LDA on r2SCAN+rVV10 geometries gives a ferroelectric o-phase (Pca21) Hf0.5Zr0.5O2 (001) layer between two grounded W (110) contacts (8 cation planes thick, ordered alloy, bcc W strained to fit the film, single domain, polarization counted from cubic fluorite, with Si in place of all the outermost cations at its top interface) (remark: not checked against measurements; an interface reacted; such voltages were far off in lab checks, mostly with the wrong sign) a built-in voltage (top electron barrier minus bottom, at zero displacement field) of -0.27 V.